Calculated properties

Formula, Space group, Functional, Result
half-Heusler MgCuSb, F-43m, HSE06 hybrid DFT, density 5.82 g/cm³; energy above competing phases -80 meV/atom
rhombohedral YCd2SbO6, #146, "r2SCAN, averaged at 300 K", mean hole mass 3.88 mₑ
rhombohedral InAsTe2, #166, r2SCAN+rVV10, volume 28.1 Å³/atom
orthorhombic V3Mo3P2, #23, r2SCAN meta-GGA, density 7.64 g/cm³; energy above competing phases 52 meV/atom; cohesive energy 5.25 eV/atom; states at Fermi level 0.43 per eV per atom